Simulation summary

Calculations on a Ga atom (bonded to 4 O; 3.48 Å from the defect) at an O vacancy (charge +2; the missing O was bonded to 1 In, 2 Ga and 1 Zn; nearest metals Ga at 2.2 Å, Ga at 2.2 Å, In at 2.3 Å, Zn at 2.7 Å and In at 3.3 Å) in am-InGaZnO4 with LAK on r2SCAN geometries (remark: such values missed their lab check; a learned potential made the glass; the sign means little, as η is near 1) yield a ⁷¹Ga quadrupole coupling C_Q (eQV_zz/h) of 14.3 MHz.